Calculated properties

Task: estimate the HSE06 result for the Ge-Ge pair (Ge(Al)–Ge(Al)) in w-aluminum nitride (charge -1, spin 1/2, about Cs symmetry, nucleus: Al with 4 N at 1.87 to 1.89 Å, 3.24 Å from the atom with the most spin, mean of 2 alike) (remark: this charge is never the stable one; the isotropic part lacks core polarization).
Answer: isotropic ²⁷Al hyperfine coupling a 10.1 MHz and axial ²⁷Al hyperfine coupling b (A∥ = a + 2b) 1.59 MHz